Computed values

Compound	Symmetry	System	Theory	Remark	Result
Pb₆SSe₂Te₃	C2	-	PET-OMAD-S (machine-learned potential)	-	average volume per atom 30 Å^3/atom
SnGe	Cm	-1% biaxial strain in the (001) plane	PBE	-	longest Ge bond length in the first coordination shell 3.383 angstrom; lattice strain perpendicular to the (001) planes 1.059 %
RbKGe₂O₃	R-3m	lattice fixed to that of KRbSn₂O₃	MS2	-	calculated smallest valence-to-conduction band gap at the same k-point 1.399 eV
intermetallic Fe₂Co₂PtNi₃	Pmm2	under uniaxial strain of -1.6% in the [100] direction	PBE	-	net magnetic moment μ 1.4 μ_B/atom
silver copper antimonide (AgCu₂Sb)	F-43m	6 GPa	MACE-MPA-0 (machine-learned potential)	-	average volume per atom 16 Å^3/atom
3C-silicon carbide	-	biaxial ε∥ = +2%, (001) plane	PBE	-	energy difference ΔE with respect to the unstrained lattice 10.88 meV per atom; avg. in-plane stress (+ = tension) 8.120 GPa
tantalum iridium oxide (TaIrO₄)	P2₁/c	10 GPa	r2SCAN	-	average volume per atom 10 Å^3/atom
gallium(II) telluride	-	ultrathin sheet	r2SCAN	-	harmonic mean of the directional hole effective masses 1.901 m₀
intermetallic Ru₄RhCoAl₆	P4mm	biaxial ε∥ = +2.25%, (001) plane	WC	-	calculated energy gap 0.0 eV
Sn₂Si₇C	P1	biaxial ε∥ = +1.2%, (001) plane	PBEsol	doubtful: it relaxed to a cell whose proportions differ from the given one's by over 8%	average volume per atom 20 Å^3/atom
Ga2S2Te	I41md	+3.6% biaxial strain in the (001) plane, other dimensions held	LDA	-	average electron effective mass 0.20 m₀
zirconium ruthenium nitride (ZrRuN₂)	R-3m	-	PBE	-	calculated smallest valence-to-conduction band gap at the same k-point 0.665 eV